[ωB97M-V//ωB97X-D3(BJ)] gaseous TiCpF⁻, quartet, anion of: (cyclopentadienyl)fluorotitanium (remark: the doublet is spin-contaminated, so the true gap may differ much; a ground state's spin is unsure): electronic energy of the doublet relative to the quartet = 0.11 eV
[DD-PBE0] one absorbed water molecule (undissociated or split into a hydroxyl pair) in an amorphous oxide with cation ratio In:Ga:Zn = 1:1:2, at a site beside a void where it rests at charge 0 as two hydroxyls, with O bonded to Ga at 1.86 Å, In at 2.21 Å, and O bonded to Zn at 1.96 Å, Zn at 2.11 Å, In at 2.22 Å, Fermi level at the conduction band minimum, against water vapour (remark: a learned potential made the glass; not checked against measurements, and a related check on crystals missed; without dispersion; one site in one model): formation energy (charge 0) = -0.99 eV
[r2SCAN meta-GGA] a-InGaZnO4 (low density, 5.24 g/cc), H atom (of a hydroxyl; nearest O at 0.974 and 1.96 Å; its O has Ga at 2.00 Å (which has 5 O), In at 2.16 Å (5 O)) at interstitial H (charge -1; as a hydroxyl; nearest metals Ga at 2.5 Å, Ga at 2.7 Å, In at 2.7 Å, Ga at 3.3 Å and Zn at 3.3 Å) (remark: such values missed their lab check, which had only other elements; a learned potential made the glass; metals trap two of the electrons, and in HSE06 such forms are almost never as stable as charge +1; includes a lasting rearrangement of the glass): quadrupole coupling C_Q of ²H = 0.265 MHz, field-gradient asymmetry η = 0.06
[r2SCAN ΔSCF on r2SCAN+rVV10 geometries] amorphous SiO2 with a surface Si-CH3 density of 4.1 nm⁻², Cl atom (bonded to Si of the surface) of reacted ZrCl4 (split into Cl3Zr (on O) and Cl (on Si)), areal coverage of 0.69 per square nanometer (remark: not checked against measurements; one small patch, and a learned potential made the glass; other products may be lower): core-level Cl 2p3/2 binding-energy shift (relative to Cl bonded to Zr in gaseous ZrCl4) = -1.29 eV, initial-state part of the Cl 2p3/2 shift (relative to Cl bonded to Zr in gaseous ZrCl4) = -0.91 eV, final-state (screening) part of the Cl 2p3/2 shift (relative to Cl bonded to Zr in gaseous ZrCl4) = -0.38 eV
[ωB97M-V/SMD//B3LYP-D4 with 12 explicit outer waters] formation of [Fe(C2H4NO2)2(H2O)2]⁺ from [Fe(C2H5NO2)(OH)(H2O)4]²⁺ and C2H4NO2⁻ with release of 3 H2O in aqueous solution, ligand, in any protonation state: glycinate (remark: this method missed its lab check; the method's mean absolute error on like measurements is 1.8 log units): log10 of the binding constant at 25 °C = 7.6, standard Gibbs energy of reaction at 25 °C = -43.4 kJ/mol
[LC-ωPBE-D3(BJ)/SMD//B3LYP-D4] aqueous cleavage of the Si-O bond of C8H24O4Si4 (SMILES C[Si]1(C)O[Si](C)(C)O[Si:1](C)(C)[O:2][Si](C)(C)O1, between its mapped atoms) by acid hydrolysis with H3O⁺, explicit solvation by 3 further H2O, 1 mol dm⁻³ etchant, by an associative mechanism (remark: this method missed its lab check; a structure keeps a stray imaginary mode; probably too high, as the hydronium must stay beside the bond): Gibbs energy of the first transition state relative to the separated reactants (Si-O forms and H transfer, 25 °C) = 93.2 kJ/mol
[ωB97M-V/SMD//B3LYP-D4] Si–Ge oxidation by H2O2(aq) in SiGe modeled as the SiH2(OH)-GeH3 cluster, 1 M etchant, +3 explicit H2O, multi-step oxidation (remark: this method missed its lab check): electronic energy of the product complex relative to the separated reactants = -504.5 kJ/mol
[rev-vdW-DF2] bare Mo(110), ordered monolayer of the thiol C11H24S (R-SH → RS* + ½ H2, R = undecyl), 4.09 molecules per nm², 2 per cell (remark: this kind of calculation missed its lab check; such tilts were far too large): mean tilt of the tails from the surface normal = 44.5 degrees
[DD-RSH-CAM] zincblende silicon carbide, tungsten substitutional on silicon: distance from the W atom to its nearest neighbour, C (charge +2) = 1.94 Å, displacement of the W atom from the lattice site (charge +2) = 0.01 Å, distance from the W atom to its nearest neighbour, C (charge +1) = 1.98 Å, displacement of the W atom from the lattice site (charge +1) = 0.00 Å, distance from the W atom to its nearest neighbour, C (charge 0) = 2.02 Å, displacement of the W atom from the lattice site (charge 0) = 0.01 Å
[r2SCAN meta-GGA] Ru (ruthenium) (P63/mmc), freestanding 1.35-nm-thick (11-20)-oriented thin film, number of atomic layers: 10, T: 300 K, transport axis: [0001] (remark: not checked against measurements; magnetic here, unlike the bulk, perhaps spuriously; functionals differ widely on its moments): ballistic conductance per width (Fermi level shifted by -0.2 eV) = 18.0 G₀/nm, ballistic conductance per width (Fermi level shifted by -0.1 eV) = 17.5 G₀/nm, ballistic conductance per width (Fermi level shifted by +0.1 eV) = 18.8 G₀/nm, ballistic conductance per width (Fermi level shifted by +0.2 eV) = 19.6 G₀/nm
[PBE0-D3(BJ)] gas-phase reaction WCl5(C2H4) → WCl5 + C2H4 (remark: this method missed its lab check; spin-orbit coupling is treated only roughly): bond dissociation enthalpy at 298 K = 33.4 kJ/mol, reaction entropy at 298 K and 1 bar = 159 J/(mol K)
[HSE06 hybrid DFT] AlN (aluminum nitride), germanium substitutional on nitrogen, charge +1, spin 1, about Cs symmetry, nucleus: Al with 3 N at 1.86 to 1.88 Å and 1 Ge at 2.28 Å, 2.28 Å from the atom with the most spin (remark: the sign means little, as η is near 1): quadrupole coupling eQVzz/h of ²⁷Al = -4.77 MHz, field-gradient asymmetry η = 0.92
[harmonic transition-state theory on rev-vdW-DF2] conversion of adsorbed Ni(CH2CHCH2)2 and adsorbed hydrogen into adsorbed Ni(CH2CHCH2) and adsorbed CH3CHCH2 on Ni/Si-terminated NiSi(111) (remark: this method missed its lab check on barriers; a much lower path may exist): log10 of the forward rate constant in s⁻¹ (200 °C, per site at unit coverages) = -2.4, log10 of the forward rate constant in s⁻¹ (300 °C, per site at unit coverages) = 0.4, log10 of the forward rate constant in s⁻¹ (400 °C, per site at unit coverages) = 2.3, log10 of the backward rate constant in s⁻¹ (300 °C, per site at unit coverages) = -8.2
[optB88-vdW//PBE0-D3(BJ)] gas-phase reaction RhI3 → RhI2 + I (remark: not checked against measurements; a ground state's spin is unsure): reaction enthalpy at 298 K = 202.2 kJ/mol
[r2SCAN+rVV10] w-AlN:In with In at 8.33% of cation sites, (0001) growth plane, 0% biaxial strain, disorder represented by a single quasi-random Al44In4N48 supercell: effective coordination number of Al = 4.0, mean bond length of Al = 1.895 Å, effective coordination number of In = 4.0, mean bond length of In = 2.106 Å, effective coordination number of N = 3.9, mean bond length of N = 1.903 Å
[LAK ΔSCF on r2SCAN geometries] W(001)/o-Hf0.5Zr0.5O2/W(001) heterostructure with excess O at an areal density of 6.0 nm⁻², Zr atom (bonded to 7 O at 2.08 to 2.60 Å; 3.4 Å from the defect's centre; 2.9 Å into the orthorhombic Hf0.5Zr0.5O2 from the electrode's outer plane that the polarization points towards) at H on O's site (1.1 Å outside the electrode's outer plane that the polarization points towards) in a stack (remark: atoms' shifts narrowly missed their lab check; one small model of the interface; the stack has a lower, rebuilt form; includes a wider rearrangement of the stack; a final state screened by an electron from the metal, up to 1 eV under the poorly screened one; the oxide's binding energies are probably too high): difference of the Zr 3d binding energy from that of gaseous ZrF4 (the solid's counted from the Fermi level, and the gas's from the vacuum level) = -9.58 eV